Calculated properties

crystal & symmetry & case & method & remark & energy of cleavage [J/m^2] \\
\hline
WTe2 & Pmn21 & sheet, 1 layer & PBE+D3(BJ) & - & 0.6 \\
As2S3 (arsenic trisulfide) & P-1, #2 & nanosheet, thickness 1 layer & PBE+D3(BJ) & - & 0.3 \\
3R graphite (carbon) & - & nanosheet, 2L & AIREBO (force field) & doubtful: it includes the strain energy of another functional's geometry & 0.3 \\
4H-tin disulfide & - & nanosheet, 3L & PBE+D3(BJ) & - & 0.3 \\